Computed values

Within PBEsol, a (1 1 0)-oriented surface of CuAgScY in P4mm (d_slab = 9.5 Å) is found to have a work function φ of 3.37 eV.
Within BLYP, the (100) surface of AgGa2AsSe2 in I-4m2 (10.0 Å film) is found to have a work function φ of 4.25 eV.
Within SOGGA, a (1 1 0)-oriented surface of AlAg2Y3 in P4/mmm (d_slab = 10.1 Å) is found to have a work function φ of 3.41 eV.
A (1 0 0)-oriented surface of Pd3Pt2Fe4 in C2/m (d_slab = 8.0 Å) was studied in HLE17, where its work function φ equals 4.93 eV.
Within r²SCAN, the (10-10) surface of YHfCoAs2 in P63mc (10.4 Å film) (remark: doubtful) is found to have a work function φ of 3.47 eV.
A (0 0 1)-oriented surface of IrTiGe in Pnma (d_slab = 3.7 Å) was studied in r²SCAN, where its work function φ equals 3.62 eV.
Within PBEsol, a (1 1 0)-oriented surface of Heusler InPt2Sc (d_slab = 6.9 Å) is found to have a work function φ of 4.32 eV.
Within r²SCAN, the (110) surface of Pt3Ni5 in P4/mmm (5.6 Å film) is found to have a work function φ of 5.18 eV.
Within SOGGA, a (0 0 1)-oriented surface of CuAg4 in Cmcm (d_slab = 6.0 Å) is found to have a work function φ of 4.33 eV.
A sheet of Ta2W2MoS10 in Cm (2 layers) was studied in N12, where its work function φ equals 5.49 eV.
A (1 1 0)-oriented surface of InAu5Y4 in P4/mmm (d_slab = 7.5 Å) was studied in r²SCAN, where its work function φ equals 3.43 eV.
A (1 1 0)-oriented surface of RuCrNbTa in P4mm (d_slab = 6.6 Å) was studied in PBEsol, where its work function φ equals 4.64 eV.